DFT results

With r2SCAN+rVV10, we obtain for the 1T'-MoTe2(001)/V2O5(001) interface (remark: this method failed a lab check: work of separation) a work of separation of 0.43 J/m².